Computed values

| compound | case | method | remark | smallest bonded C–H distance [Å] | maximum bond distance r_max(C–H) [Å] | length of the C–N bond [Å] | vertical position with respect to the top non-H surface atom prior to adsorption [Å] |
|---|---|---|---|---|---|---|---|
| silanol-terminated SiO2 (α-cristobalite, (101) face) with 4.9 single ≡Si–OH sites per nm² | C atom (in C3H10NOSi; bonded to 3 H and N; one of 2 alike) of the adsorbed product of the step O-SiMe2(NMe2)* + H2O → O-SiMe(NMe2)(OH)* + CH4 (earlier: SiMe2(NMe2)2 binds at O-H and loses NMe2 as HNMe2), areal coverage of 0.61 per square nanometer | r2SCAN+rVV10 | the product may have lower forms | 1.09 | 1.10 | 1.47 | 1.7 |